## bare anatase TiO2(101), surface Ti atom (bonded to 5 O, and to S of the adsorbate; 0.7 Å below the adsorbate-free surface's top heavy atom) beside intact adsorbed EtSH, coverage 0.86 per nm²
r2SCAN ΔSCF on r2SCAN+rVV10 geometries results
remark: its lab check passed, but had no case like this; less sure for a transition metal in a compound
Ti 2p3/2 binding energy shift relative to the substrate peak: -0.12 eV
Ti 2p3/2 core-level shift excluding final-state screening, relative to the same line of the substrate: -0.23 eV
Ti 2p3/2 XPS shift due to final-state effects, measured from the substrate's own peak: 0.11 eV